DFT results

Crystal & Symmetry & System & Method & Remark & Result \\
\hline
Pb4Se3Te & P21/m & - & vdW-DF3-opt2 & doubtful: it includes the strain energy of another functional's geometry & ΔE_f -0.5 eV per atom \\
SrCaSn & - & (110) film, about 11 Å thick, with Pb for the outermost Ca & N12-SX & - & ionization potential 3.4 eV \\